Calculated properties

When HfSn$_2$PtS$_8$ (#12) is calculated with SevenNet-0 (machine-learned potential), the softest optical mode frequency at q = 0 (negative if unstable) is 46.96 cm⁻¹.
When CoSc$_3$N (#221) is calculated with HSE06, the softest optical mode frequency at q = 0 (negative if unstable) is 144.8 cm⁻¹.